Computed values

r2SCAN+rVV10 gives atomic O adsorbed on θ-TaN(0001), with a full layer of NH in the places of the next N (surface coverage 1.12 /nm²) (remark: the program warned about an electronic state; an idealized termination; a bond of the surface opens) a shortest bond from adsorbate O to surface Ta of 1.73 angstrom.